H in Rh containing 5 ppm Ir at 160 °C / PBE with harmonic transition-state theory and trapping / log10(D_app [m²/s]): -11.95 / common logarithm of the permeability in mol/(m s √Pa): -14.88